Calculated properties

* GaN (gallium nitride), defect pair of arsenic substituting for nitrogen and a fluorine interstitial defect, charge 0, spin 1/2, about Cs symmetry, nucleus: Ga with 3 N at 1.90 to 1.92 Å and 1 As at 2.31 Å, 2.31 Å from the atom with the most spin: PBEsol on HSE06 geometries (remark: this charge is never the stable one; the isotropic part lacks core polarization) A<sub>iso</sub>(⁶⁹Ga) 104 MHz, Ga-69 dipolar hyperfine constant A<sub>dip</sub> (A∥ = A<sub>iso</sub> + 2A_dip) 50.3 MHz
* β-Ga<sub>2</sub>O<sub>3</sub>, defect pair of chlorine substituting for oxygen and zinc substituting for gallium, charge +1, spin 1/2, on the Ga site with 4 O at a mean 1.84 Å and the O site with 3 Ga at a mean 1.91 Å, about C1 symmetry, nucleus: Ga with 4 O at 1.81 to 1.89 Å, 3.26 Å from the atom with the most spin: PBEsol on HSE06 geometries (remark: the isotropic part lacks core polarization) A<sub>iso</sub>(⁶⁹Ga) -32.4 MHz, Ga-69 dipolar hyperfine constant A<sub>dip</sub> (A∥ = A<sub>iso</sub> + 2A_dip) -1.05 MHz